DFT results

Formula & Symmetry & Case & Theory & Result & experiment \\
\hline
TaWNb2Si4P4 & I4mm & - & DFT (PBEsol) & calculated Eg 0.00 eV & - \\
Hf2Zr2Ti3N7 & R3m & - & DFT (PBEsol) & average DOS within approximately ±0.4 eV of the Fermi level 0.358 states/eV per atom & - \\
epsilon-FeSi(001) slab & P2₁3 & 6.6 Å film & r2SCAN meta-GGA & average nearest-neighbor distance 2.305 Å; separation of the film's two opposite outermost atomic planes 5.412 Å; smallest interatomic separation 2.269 Å & - \\
ordered Cd₀.₇₅Hg₀.₂₅Te(112̄0) slab & P3m1 & 11.5 Å film & HSE06 hybrid DFT & calculated Eg 1.85 eV & Cd0.75Hg0.25Te (alloy, F-43m): optical gap 1.15 eV (film, electrodeposited as x = 0.72, annealed at 300 C with Hg loss, optical absorption) \\